Crystal  Space group  measured  Method  Remark  Formation energy [eV/atom]
monoclinic S₅Se₃Sn₃W  Cm, No. 8  -  r2SCAN meta-GGA  -  -0.42
cubic O₄SnW  P2₁3, No. 198  O4SnW (phase not stated): formation enthalpy = -1163 kJ/mol (298 K)  optB86b-vdW  doubtful: it includes the strain energy of another functional's geometry  -2.00
orthorhombic CoGeW  Pnma, No. 62  -  LAK  doubtful: it includes the strain energy of another functional's geometry  0.25
trigonal GaInN₂  P-3m1, No. 164  -  DFT-LDA  doubtful: it includes the strain energy of another functional's geometry  -0.37
tetragonal Cu₆Si  P4/mmm, No. 123  -  PET-OMat-S (machine-learned potential)  -  0.04
Sc2Au2Ag3  C2/m  -  r2SCAN meta-GGA  -  -0.45
SnGe2SeTe2  P-3m1  -  DFT-LDA  doubtful: it includes the strain energy of another functional's geometry  -0.17
Mg3Zn3Se4Te2  P3m1  -  PET-OMAD-S (machine-learned potential)  -  -0.83
rhombohedral In₂SSe₂  R3m, No. 160  -  r²SCAN+D3(BJ)  -  -0.71
monoclinic Co₂Ni₈PdPt  C2/m, No. 12  -  DFT (PBEsol)  -  0.00
tetragonal Cr₈Ta  I4/mmm, No. 139  -  DFT-LDA  doubtful: it includes the strain energy of another functional's geometry  0.06
orthorhombic Ni₄Si₄TiZr₂  Imm2, No. 44  -  MACE-MPA-0 (machine-learned potential)  -  -0.85
trigonal CN₂Ti₃Zr₃  P31m, No. 157  -  BEEF-vdW  doubtful: it includes the strain energy of another functional's geometry  -0.95
cubic MoNbTaW  F-43m, No. 216  -  MS1  -  -0.12
cubic F₆GaY  Fm-3m, No. 225  -  r2SCAN meta-GGA  -  -3.67
rhombohedral Nb₂O₈Pb₃  R-3m, No. 166  -  SevenNet-0 (machine-learned potential)  -  -1.90
tetragonal GeIn₃Mg₄  P4/mmm, No. 123  -  HSE06 hybrid DFT  doubtful: it includes the strain energy of another functional's geometry  -0.10
In7As3Sb4  R3  -  r2SCAN meta-GGA  -  -0.30
tetragonal GaInNi₄Ti₂  P4/mmm, No. 123  -  DFT (PBEsol)  -  -0.34
orthorhombic Cd₇Gd₃  Cmmm, No. 65  -  HSE06 hybrid DFT  -  -0.26
tetragonal AuCu₂In  P4/mmm, No. 123  -  rSCAN  doubtful: it includes the strain energy of another functional's geometry  -0.06
AuAgCo6In4  P3m1  -  DFT (PBEsol)  -  0.23
tetragonal dichromium nitride (Cr₂N)  I4₁/amd, No. 141  Cr2N (P-31m): formation enthalpy = -25.2 kcal/mol (298 K)  r2SCAN meta-GGA  doubtful  -0.18
CdHg2ZnTe4  R3m  -  r2SCAN meta-GGA  -  -0.36
trigonal B₆Bi₃PSb₂  P3m1, No. 156  -  HSE06 hybrid DFT  -  0.53
tetragonal Al₅IrTi₄  P4/mmm, No. 123  -  r²SCAN+rVV10  -  -0.55
In3Al3As4Sb2  Cm  -  PET-OMAD-S (machine-learned potential)  -  -0.21
tetragonal Br₄Cl₂Cs₂S  I4/mmm, No. 139  -  PET-OMat-S+D3(BJ) (machine-learned potential)  -  -1.24
hexagonal AgMnS₂  P6₃/mmc, No. 194  -  HSE06 hybrid DFT  doubtful: it includes the strain energy of another functional's geometry  -0.28
carbon dioxide-III  Cmce, No. 64  -  DFT-LDA  -  -1.37
Zr3Si5C8  P3m1  -  SevenNet-l3i5 (machine-learned potential)  -  0.01
monoclinic AlGaInSb₃  Cm, No. 8  -  DFT (PBEsol)  -  -0.10